DFT results

r²SCAN run on Hf3AlN in No. 63 finished: density ρ = 11.52 g/cm^3, energy above the lowest-energy combination of other phases = -35 meV per atom, crystal binding energy relative to isolated atoms = 6.54 eV per atom, DOS at the Fermi level = 0.46 per eV per atom; vs measured: Hf3AlN (phase not stated): density = 11.2 g/cm³ (ceramic)